Calculated properties

[DFT-r2SCAN] amorphous gallium-zinc oxide (5:1 Ga:Zn), Ga atom (bonded to 4 O; to 5 O without the defect; 2.43 Å from the defect) at an O vacancy (charge 0; the missing O was bonded to 2 Ga and 1 Zn; nearest metals Ga at 1.3 Å, Zn at 1.8 Å, Ga at 2.4 Å, Ga at 2.9 Å and Zn at 3.5 Å) (remark: not checked against measurements; a learned potential made the glass; with the core hole its sign may differ): initial-state Ga 1s binding-energy shift (relative to its element's mean in the defect-free film) = 0.25 eV, initial-state Ga 1s binding-energy shift (relative to the same atom without the defect) = 0.25 eV